Calculated properties

At the LAK level, MgHf2Ti (space group P4/mmm) shows a density of states within about 0.2 eV of the Fermi level of 0.959 states/eV per atom and a mean Fermi velocity of 2.370 10⁵ m/s.